crystal, space group, functional, result
CaSc2Se4, Fd-3m, "r²SCAN, without spin-orbit coupling, at 300 K", density-of-states mass of the electrons 1.10 mₑ; density-of-states mass of the holes 6.26 mₑ
Zn3SeS2, Cc, r²SCAN+rVV10, theoretical Kane energy of the transition across the least direct gap 11.66 eV